Computed values

## CH<sub>3</sub>-functionalized amorphous SiO<sub>2</sub> (4.1 Si-CH<sub>3</sub> per nm²), recoil ejection of Si(CH3) from the surface, Si(CH<sub>3</sub>) given 30.63 eV along the outward surface normal as one unit, bound by 3 Si-O bonds, Si 2.25 Å beneath the top atom, 1.45 nm² cell, T = 0 K, one MD run, leaving fragment counted as the kicked atoms and any ligands that stayed on them, without those that detached
r²SCAN molecular dynamics results
remark: a learned potential made the glass
force pulling the departing fragment back at t = 4.61 fs: 6.20 eV/Å
force pulling the departing fragment back at t = 9.22 fs: 8.51 eV/Å
force pulling the departing fragment back at t = 13.86 fs: 9.13 eV/Å
force pulling the departing fragment back at t = 19.49 fs: 8.11 eV/Å
force pulling the departing fragment back at t = 25.76 fs: 7.64 eV/Å
force pulling the departing fragment back at t = 33.51 fs: 7.50 eV/Å